Computed values

## Si(001)-(2×1):H surface (termination intact outside the sites involved), band of the Si-Cl stretch of Cl bonded to Si (one mode per cell) at the reacting site after the step SiH2Cl2(g) → SiH2Cl* + Cl* (at neighbouring atoms of two dimers in one row (bare Ge and bare Ge)), slab model with a cell area of 2.4 nm²
PBEsol results
remark: not checked against measurements; the product may have lower forms; rough, from few k-points
per-cell infrared absorption intensity summed over x and y in the surface plane: 84 km/mol

## α-cristobalite SiO2(101) with a single-silanol density of 4.9 nm⁻², band of the O-H stretch of OH bonded to Si (4 modes per cell), slab model with a cell area of 1.6 nm²
PBEsol results
remark: not checked against measurements; rough, from few k-points
per-cell infrared absorption intensity summed over x and y in the surface plane: 1500 km/mol